Calculated properties

HfO2 (space group Pca21), La on Hf's site next to Mg on Hf's site, charge 0, spin 1/2, about C1 symmetry, nucleus: La with 8 O at 2.19 to 2.99 Å, part of the defect, 4.04 Å from the atom with the most spin by DFT-HSE06 (remark: the electron may be partly the host's own; the isotropic part lacks core polarization) -> isotropic HFCC for lanthanum-139 0.48 MHz, anisotropic HF constant b of ¹³⁹La (defined by A∥ = a + 2b) 1.21 MHz
FeCl2(10-14), reaction Fe(NH3)* + NH3(g) → Fe(NH3)2* at a top Fe atom (originally bonded to 5 Cl), 1.50 nm² cell by r2SCAN+rVV10 (remark: not checked against measurements) -> reaction energy of ligand uptake -0.80 eV
α-cristobalite SiO2(101) with 4.9 NH2 per nm², etch step (*O)3Si(NH2) + HF(g) → (*O)2SiF(NH2) + *OH (HF breaking the Si-O back bond), 1.63 nm² cell by HSE06-D3(BJ)//r2SCAN+rVV10 with a ωB97M-V cluster correction (remark: r2SCAN+rVV10 missed its lab check on barriers; a higher saddle may lie on the way; the saddle covers only a later part of the step; the saddle covers only part of the step; the surface is metastable, as it has a lower form) -> backward barrier 0.55 eV
β-Si₃N₄(0001) with 6.0 NH₂/nm² and 6.0 NH/nm², band of the N-H stretch of weakly hydrogen-bonded NH bonded to two Si (the higher in wavenumber of 2 such; one mode per cell) at the reacting site before the step N-HfCl3* + NH3 → N-HfCl2(NH2)* + HCl (earlier: HfCl4 binds at N-H and loses Cl as HCl), computational cell 1.5 nm² in area by rev-vdW-DF2 (remark: such values missed their lab check in r2SCAN+rVV10) -> harmonic frequency 3389 cm-1
Cl adsorbed on the Al/Rh-terminated (110) surface of RhAl with 4.9 preadsorbed I atoms per nm², slab area 1.01 × 10⁻¹⁴ cm² per cell by rev-vdW-DF2 -> d(Cl_ads–Al_surf), shortest 2.31 Å, d(Cl_ads–Rh_surf), shortest 2.58 Å
gas-phase abstraction by O from Rh(N,N'-dimethylacetamidinate)(CO)₂, giving Rh(CH₃NC(CH₂)NCH₃)(CO)₂ + OH, Me-amd: N,N'-dimethylacetamidinate by transition-state theory with Eckart tunneling on PW6B95-D3(BJ)//ωB97X-D3(BJ) (remark: not checked against measurements; overstated, as the saddle lies below the reactants) -> log10(k∞/cm³ molecule⁻¹ s⁻¹) at 100 °C -9.9, log10(k∞/cm³ molecule⁻¹ s⁻¹) at 200 °C -10.5, log10(k∞/cm³ molecule⁻¹ s⁻¹) at 300 °C -11.0, log10(k∞/cm³ molecule⁻¹ s⁻¹) at 400 °C -11.3
NiCl2(10-14) with one added NiCl2 unit, reaction NiBr* + Cl* → NiClBr(g) at the added Ni atom (originally bonded to 4 Cl), 1.44 nm² cell by RPBE//r2SCAN+rVV10 (remark: not checked against measurements) -> energy required for desorption of the etch product 0.22 eV
non-crystalline In–Ga–Zn oxide with [In]:[Ga]:[Zn] = 2:1:1, In atom (bonded to 4 O; to 5 O without the defect; 2.12 Å from the defect) at an O vacancy (charge 0; the missing O was bonded to 3 In and 1 Zn; nearest metals Zn at 1.5 Å, In at 2.1 Å, In at 2.1 Å, In at 2.6 Å and In at 3.5 Å) by HSE06 on r2SCAN geometries (remark: such values missed their lab check, which had only other elements; a learned potential made the glass; it may ionize in a larger cell) -> C_Q(¹¹⁵In) 244 MHz
Sn_In-F complex near the a-HfO₂/a-In₂O₃ interface, 3.0 Å from interface 1 on the amorphous In₂O₃ side by DFT-r2SCAN (remark: one site in one model; shallow levels aren't counted) -> thermodynamically stable charge state with EF at the valence band maximum of amorphous In₂O₃ 1 e, q(EF = E_CBM), a-In₂O₃ 0.00 e
bulk diffusion of As in fcc Ir by DFT-PBEsol (remark: the same calculation in r2SCAN missed its lab check) -> activation energy for migration of the As–vacancy pair on Ir sites 2.11 eV
amorphous InGaO_x (In/Ga = 2/1), O atom (bonded to 2 In and 1 Ga; 2.98 Å from the defect) at interstitial H (charge -1; as H on metal; nearest metals Ga at 1.5 Å, In at 2.5 Å, Ga at 2.6 Å, Ga at 3.1 Å and In at 3.4 Å) by DFT-r2SCAN (remark: not checked against measurements; a learned potential made the glass; usually not the lowest form at this charge; includes a lasting rearrangement of the glass; without the cell's charged background, about 0.2 eV higher per unit of positive charge; with the core hole its sign may differ) -> ΔEB(O 1s, initial state) with respect to the pristine-film O average -0.03 eV, initial-state chemical shift of the O 1s XPS binding energy from the same atom's defect-free value 0.35 eV
tetragonal SrTiO3 (space group I4/mcm), Co on Ti's site, charge -2, spin 3/2, about Ci symmetry, nucleus: O with 1 Ti at 1.81 Å, 1 Co at 2.05 Å and 4 Sr at 2.70 to 2.79 Å, 2.05 Å from the atom with the most spin, mean of 6 alike by DFT-HSE06 (remark: some of the distortion may be the host's own) -> spin-up minus spin-down p occupation in the atom's PAW sphere 0.028 electrons